r2SCAN meta-GGA gives the neutral Ag_{i} defect in Ag2SnSiTe4 (Fmm2, #42) (32-atom cell, from the pure elements) an E_f of 1.12 eV.

r2SCAN meta-GGA gives a (110)-oriented film of MgIr8 (about 12 Å thick ({100} on the underlying cubic axes), with Co for the outermost Ir) an E_vac − EF of 4.11 eV.

HISS gives an isolated sheet of ScBi2SbTe6 (Pm, #6) (1 layer) (remark: doubtful) a CBM depth below vacuum of 4.35 eV.

MVS gives the (100) surface of YCu2Zn (Pnma, #62) (10.2 Å film) an E_vac − EF of 4.08 eV.

DFT (PBEsol) predicts that Al substituting for Ge (site 1 of 2) in Hf3Ge3N8 (C2) (1 in 6) has a ΔE_sub of -1.15 eV.

DFT-LDA gives the Sb_{Te} defect in a sheet of ZrTeS4 (1 in 6) a computed widest band gap in the vicinity of the Fermi level of 0.831 eV and a computed HOMO-LUMO energy gap ΔEHL of 0.000 eV.

mBJ gives the Bi_{Mg} defect in B3 MgTe (1 in 16) a M_tot per cell of 1 Bohr magnetons and a highest spin moment of any atom of 0.318 Bohr magnetons.

SevenNet-l3i5+D3(BJ) (machine-learned potential) predicts that SrSiAs2O8 (C2/m, #12) has an incompressibility of 74 GPa.